Formula; Symmetry; Method; Result
Rb2HgGeBr6; R-3; r²SCAN+rVV10; "electron effective mass in the ab plane 0.23 m_0; electron effective mass me* along the c direction 0.28 m_0"
Zr2CoNi; Amm2; DFT (r2SCAN); "volume scaling exponent of the magnetic moment 3.95; K 137 GPa"
Li2Te2O5 (lithium ditellurite); P21/c; r²SCAN+rVV10; "mh* (DOS) 8.0 m_0; valence-band effective DOS at 300 K 5.6e+20 per cm³; ΔE(VB1–VB2) 0.00 eV"
Bi2CuAlS5; Cmc21; DFT (r2SCAN); conduction-band effective mass 0.90 m_0